Calculated properties

[r²SCAN+U] V3O4F2 in Pmn21: density = 4.46 g/cm³, energy above competing phases = 15 meV/atom
[DFT-r2SCAN] GaCr5Si2 in I4/mcm, no. 140 (remark: the magnetic order is undecided): largest atomic moment = 2.69 μB, magnetisation = 0.14 T, size of the spin polarisation at Fermi level = 20 %, lead of parallel spins over the best other order = -207 meV per magnetic atom
[r²SCAN+U+rVV10] WCl3 in R-3: calculated least direct gap = 4.19 eV
[DFT-HSE06] AlHgCsF6 in Imma, no. 74: calculated band gap = 4.58 eV
[DFT-HSE06] KBr·2H2O in I-42d, no. 122: calculated band gap = 5.66 eV
[r²SCAN+rVV10] AuRbSe3 in C2/c, no. 15: density = 5.82 g/cm³, energy above competing phases = 63 meV/atom, cohesive energy = 3.04 eV/atom
[r²SCAN+rVV10] Ba2AuBi6 in Fm-3m: volume = 33.4 Å³ per atom
[r²SCAN+U] Li4MnF8 in P2: density = 2.77 g/cm³, energy above competing phases = 60 meV/atom
[DFT-r2SCAN] Ac2SrO4 in I-42d, no. 122: density = 8.61 g/cm³, cohesive energy = 6.23 eV/atom
[DFT-HSE06] WBiLuO6 in P-1, no. 2: calculated band gap = 3.75 eV
[r²SCAN+U] Fe5Cs4O10 in I-4, no. 82: largest atomic moment = 3.67 μB, magnetisation = 0.00 T, size of the spin polarisation at Fermi level = 0.0 %, lead of parallel spins over the best other order = -201 meV per magnetic atom
[vdW-DF3-opt2] WO2Br2 in Cc: density = 5.60 g/cm³, energy above competing phases = -27 meV/atom
[r²SCAN+rVV10] lutetium tellurate (Lu2TeO6) in P2_1/c, no. 14: calculated band gap = 4.05 eV
[r²SCAN+U, with Eu²⁺ and U = 5 eV] EuCO2Cl in C2/m: position of the lowest empty 4f level by r2SCAN+U = 12.7 eV, position of the highest filled 4f level by r2SCAN+U = 2.2 eV
[DFT-r2SCAN] Co2SrH7 in Cmmm, no. 65: volume = 8.1 Å³ per atom
[DFT-r2SCAN] Au3Pt9Fe4 in P4/mmm, no. 123: density = 17.69 g/cm³, energy above competing phases = 26 meV/atom, cohesive energy = 5.23 eV/atom, states at Fermi level = 0.57 per eV per atom